Computed values

Formula & Space group & System & Theory & Remark & Result \\
\hline
MgRh5 & P-62m & +2% (0001) biaxial strain, out-of-plane dimension fixed & r2SCAN & - & mean distance to the closest neighbouring atom 2.705 Å; minimum first-shell distance around Rh 2.695 Å; maximum distance from Rh to its first-shell neighbors 2.901 Å \\
HgMg3Te4 & Amm2 & +2% uniaxial strain along [001], other dimensions held & LDA & - & energy difference ΔE with respect to the unstrained lattice 2.036 meV per atom; σ_uniaxial (tensile > 0) 0.968 GPa \\
BaMg4Ga2Pb & P4/mmm & - & PET-OMAD-S (machine-learned potential) & - & incompressibility 38 GPa \\
BaLiN & I4mm & - & PBEsol & doubtful & average high-frequency dielectric constant 9.054; n∞ (orientational average) 3.009 \\
KBa2BiO5 & Immm & -2% biaxial strain in the (010) plane & PBEsol & - & theoretical smallest valence-to-conduction band gap at the same k-point 1.754 eV \\
CaPb2MoO6 & C2/m & - & r2SCAN & - & formation enthalpy -2.06 eV/atom \\
V3C4 & Immm & with the lattice vectors of V3B4 & HSE06 & without LO-TO splitting & highest-frequency Γ mode without LO–TO splitting 1146 cm^-1 \\
ordered Ga0.4Al0.6P0.6As0.4 & R3m & under biaxial strain of +1% in the (0001) plane & r2SCAN & - & unit-cell edge length a 3.964 Å; unit-cell edge length c 47.84 Å; density 3.543 g/cm³; mean distance to the closest neighbouring atom 2.395 Å; minimum first-shell distance around P 2.368 Å; maximum distance from P to its first-shell neighbors 2.409 Å \\